DFT results

When silicon carbide (P3m1, #156) is calculated with MGGAC, the theoretical smallest valence-to-conduction band gap at the same k-point is 3.647 eV. Experimentally, SiC (3C, F-43m) has a smallest direct gap of 6.0 eV (298 K).
We ran r2SCAN on cubic double perovskite ScPb2TaO6 and found that its volume per atom is 13.4 Å³ per atom.